Task: estimate the transition-state theory on optB88-vdW//r2SCAN+rVV10 result for the reaction C4H10O3P* + H2O → BuPO3H2 + OH* at a full inhibitor layer of butylphosphonic acid (bound by BuPO3H2 → PC4H10O3* + ½ H2; 5.4 per nm²) on bare Cu(111) (1.48 nm² cell, gas at 10 Pa) (remark: r2SCAN+rVV10 missed its lab check on layers' densities and losses; other bonds change too).
Answer: log10 of the reverse rate constant in s⁻¹ at 250 °C 8.7, Arrhenius activation energy for desorption of the gaseous product at 250 °C 1.59 eV, log10 of the rate coefficient for desorption of the gaseous product in s⁻¹ at 250 °C 5.6 and base-10 logarithm of the reactive sticking coefficient, 250 °C -13.7

Task: estimate the r2SCAN + SOC result for rock-salt ScSe (space group Fm-3m) (r2SCAN structure) (remark: the lattice has imaginary phonons at 295 K in one or more functionals).
Answer: ρλ at constant λ 9.59 ×10⁻¹⁶ Ω m²